| Crystal | Space group | Method | Result |
|---|---|---|---|
| SrBeGe | P63/mmc | r2SCAN+rVV10 | mass density 4.30 g/cm3; formation energy ΔE$_{cp}$ relative to the most competing phases 29 meV atom⁻¹; cohesive energy 3.76 eV per atom; D(E$_{F}$) 0.21 per eV per atom |
| InAl3As4 | I-42m | r2SCAN+rVV10 | mass density 4.30 g/cm3; formation energy ΔE$_{cp}$ relative to the most competing phases 3 meV atom⁻¹; cohesive energy 3.81 eV per atom |
| orthorhombic nickel germanide | No. 62 | r²SCAN | mass density 8.21 g/cm3; formation energy ΔE$_{cp}$ relative to the most competing phases -38 meV atom⁻¹; cohesive energy 4.53 eV per atom; D(E$_{F}$) 0.28 per eV per atom |
| Ba3TeO6 | P21/c | r²SCAN | mass density 6.38 g/cm3; formation energy ΔE$_{cp}$ relative to the most competing phases -135 meV atom⁻¹; cohesive energy 5.04 eV per atom |
| ThCu2P2 | P-3m1 | r²SCAN | mass density 7.74 g/cm3; formation energy ΔE$_{cp}$ relative to the most competing phases 27 meV atom⁻¹; cohesive energy 4.98 eV per atom |
| tetragonal CdNi | No. 123 | r²SCAN | mass density 9.70 g/cm3; cohesive energy 2.78 eV per atom; D(E$_{F}$) 0.365 per eV per atom |
| trigonal Sc$_{2}$PH$_{2}$ | No. 164 | r²SCAN | mass density 3.11 g/cm3; formation energy ΔE$_{cp}$ relative to the most competing phases 33 meV atom⁻¹; cohesive energy 4.32 eV per atom; D(E$_{F}$) 0.29 per eV per atom |
| RbCaH3 | Pm-3m | r²SCAN | mass density 2.32 g/cm3; formation energy ΔE$_{cp}$ relative to the most competing phases 9 meV atom⁻¹; cohesive energy 2.46 eV per atom |
| Chevrel phase Mo$_{6}$InSe$_{8}$ | - | r²SCAN | mass density 6.74 g/cm3; formation energy ΔE$_{cp}$ relative to the most competing phases 32 meV atom⁻¹; cohesive energy 4.34 eV per atom; D(E$_{F}$) 0.63 per eV per atom |
| monoclinic Ag$_{2}$KSb | No. 11 | GGA-PBEsol | mass density 5.93 g/cm3; D(E$_{F}$) 0.31 per eV per atom |
| rhombohedral ZnBN | No. 166 | r2SCAN+rVV10 | mass density 4.58 g/cm3; formation energy ΔE$_{cp}$ relative to the most competing phases 29 meV atom⁻¹; cohesive energy 5.17 eV per atom; D(E$_{F}$) 0.06 per eV per atom |
| rhombohedral Sc$_{3}$BC | No. 166 | r²SCAN | mass density 3.26 g/cm3; cohesive energy 5.77 eV per atom; D(E$_{F}$) 0.56 per eV per atom |